First-principles data

| crystal | symmetry | method | real permittivity ε′ at 633 nm | imaginary part of the dielectric constant at a wavelength of 633 nm |
|---|---|---|---|---|
| SrAg$_2$In$_6$ | No. 123 | r²SCAN | -27 | 21 |
| Ca$_3$Ag$_2$Zn | No. 65 | r²SCAN | -4.7 | 6.7 |
| Pd$_5$Si | No. 63 | r²SCAN | -9.2 | 19 |
| SrCuAu4Sn2 | R-3m | r²SCAN | -6.4 | 18 |